TaN(100) (cubic, clean, distorted), surface Ta atom (bonded to 5 N, and to N of the adsorbate; 0.6 Å below the adsorbate-free surface's top heavy atom) beside intact adsorbed SiMe3(NHSiMe3), areal coverage of 0.65 per square nanometer; r2SCAN on r2SCAN+rVV10 geometries (remark: the thin slab distorts; the surface is metastable, as it has a lower form; at best metastable, as a reacted form is lower); Bader charge of Ta (ground state): 1.90 e; Bader charge of Ta (with the core hole, counting its charge): 1.40 e